Calculated properties

crystal  space group  theory  remark  E_f [eV per atom]
hexagonal Ti4AuSnC2  P-6m2  PBEsol  -  -0.8
orthorhombic Zr3InN  Pmmm  HSE06  doubtful: it includes the strain energy of another functional's geometry  -1.0